Formula, Symmetry, Method, Remark, E_form [eV atom⁻¹]
Fe1 Mn2 Ni1, "Pmm2, no. 25", MACE-MPA-0 (machine-learned potential), -, 0.02
ScTiN2, R-3m, HSE06 hybrid DFT, -, -1.97
Ir1 Nb5, "Cmmm, no. 65", DFT-LDA, -, -0.25
CuAgHgGeSe3Te, P1, r²SCAN+SOC, doubtful: it includes the strain energy of another functional's geometry, -0.24
Co4 Ge4 Lu1 Sr1, "Cmmm, no. 65", HSE06 hybrid DFT, -, -0.28
Ag4 Cl5 Li1, "I4/m, no. 87", SevenNet-l3i5 (machine-learned potential), -, -0.73
Ag1 Au3 Sn1, "Cm, no. 8", r2SCAN meta-GGA, -, -0.03
Mg4ScAg, P4/mmm, r²SCAN+rVV10, -, -0.09
Pd1 Pt1 Ti1, "P4/nmm, no. 129", DFT (PBEsol), -, -0.75
Ga1 Ir2 Zr1, "P4/mmm, no. 123", vdW-DF3-opt1, -, -0.72
In4 Mg1 O8 Zn1, "R3m, no. 160", r²SCAN+D3(BJ)-ATM, -, -1.97
Al1 Mg1 Zn1, "I4mm, no. 107", DFT (PBEsol), -, -0.01
Cd1 Mg2 Te4 Zn1, "Amm2, no. 38", r2SCAN meta-GGA, -, -0.80
Ag2 Ge1 Te4 Zn1, "I-42m, no. 121", PET-OMat-S (machine-learned potential), -, -0.18
Al1 Ba1 Ca2, "P4/mmm, no. 123", r²SCAN+SOC, -, -0.07
Mg6La4LiAg, Fmm2, SevenNet-l3i5 (machine-learned potential), -, -0.11